Computed values

* ordered Mg0.5Zn0.5O (P3m1), N incorporated on the O sublattice (next to 3 Mg and 1 Zn), 16.7% N doping, +0.8% biaxial strain in the (0001) plane: revPBE total spin magnetic moment of the cell 1 Bohr magnetons, highest spin magnetic moment among all atomic sites 0.430 Bohr magnetons